- Ba2IrN2 (I4/mmm): r2SCAN meta-GGA bulk modulus 63 GPa
- Cs2Ca2TeO6 (R-3): r2SCAN meta-GGA bulk modulus 64 GPa